According to r²SCAN, orthorhombic ordered Sc0.75Al0.25N in Pmmm, #47 has an a of 3.101 Å, a b of 4.442 Å and a lattice constant c of 6.199 Å.